Crystal  Space group  Case  Method  Remark  Result  experimental value
amorphous mixed oxide of indium, gallium and zinc in the atomic proportions 2:3:1  -  O atom (bonded to 2 In and 2 Ga; 3.50 Å from the defect) at interstitial H (charge -1; as a hydroxyl; nearest metals Ga at 2.5 Å, Ga at 2.6 Å, Ga at 2.6 Å, In at 2.9 Å and In at 2.9 Å)  r2SCAN meta-GGA  not checked against measurements; a learned potential made the glass; it may ionize in a larger cell; metals trap two of the electrons, and in HSE06 such forms are almost never as stable as charge +1; without the cell's charged background, about 0.2 eV higher per unit of positive charge; with the core hole its sign may differ  ΔE_B(O 1s, initial state) with respect to the pristine-film O average 0.56 eV; O 1s BE shift (initial state only, same atom, defective minus pristine) -0.08 eV  -
AlCl₃ adsorbed on GaN(0001) with 3/4 ML F (three F per four top Ga atoms)  -  coverage 0.95 per nm², reacted: split into AlCl2 (on F and Ga) and Cl (on Ga), 1 Al-Cl bond opened  r2SCAN+rVV10  not checked against measurements; the slab has an unscreened polarization field; counts from the monomer, though the vapour can be largely dimers; other products may be lower  adsorption energy with surface reaction, referenced to the gas-phase molecule (exothermic negative) -3.83 eV  -
Si(NH₂)₃-NHSiF₃ + H₃PO₄ reaction in water (Si–N bond breaking, silicon nitride cluster model)  -  3 further explicit waters, etchant at 1 mol/L, associative path  PBE0-D3(BJ)/SMD//B3LYP-D4  this method missed its lab check; the change with temperature is unreliable; probably overstates the barrier, as another protonated group would leave first; ωB97M-V's Si-N barriers are far below those from measured etch rates  per-bond log10 TST rate (rate in s⁻¹) for 1 M etchant at T = 80 °C -4.6; per-bond log10 TST rate (rate in s⁻¹) for 1 M etchant at T = 160 °C -1.5  -
Si3Ge (P-4m2) with Al on 0.694% of the Si sites (2.5×10²⁰ cm⁻³)  -  ordered alloy, periodic array of neutral dopants, site beside 2 Si and 2 Ge, at the undoped r2SCAN lattice, site symmetry mm2  r2SCAN meta-GGA  not checked against measurements; another form is close in energy, and other methods may prefer it  mean nearest-neighbour distance of aluminum 2.428 Å; shortest Al nearest-neighbor distance 2.421 Å; longest first-neighbour distance around the aluminum atom 2.436 Å; Al off-center displacement 0.01 Å; average nearest-neighbor distance of the replaced atom in the undoped crystal 2.379 Å; direction-averaged linear strain of the lattice at zero stress 0.041 %  -
Al  Fm-3m  (223) surface, unreconstructed, vicinal to (111)  r2SCAN+rVV10 on rescaled PBEsol geometries  not checked against measurements  surface energy σ 1.21 J/m2  Al (Fm-3m): mean surface energy 0.98 J/m² (solid-vapor surface)
dissociation of adsorbed SiH into adsorbed H and adsorbed Si on the Si-terminated NiSi₂(111) surface  -  -  rev-vdW-DF2  this method missed its lab check; no saddle, and the path may rise further  E_a along the proposed path (from the adsorbed reactant) 0.14 eV  -
fluorite calcium fluoride  -  Sc_Ca defect  HSE06 hybrid DFT  this method missed its lab check on levels  FWHM at room temperature of the luminescence from hole capture by a centre of charge 0 0.82 eV  -
O atom elimination from SO₂F₂ upon gas-phase electron capture to leave the SOF₂⁻ anion  -  -  B2GP-PLYP-D3(BJ)//ωB97X-D3(BJ)  not checked against measurements  thermodynamic threshold energy at 0 K 2.87 eV  -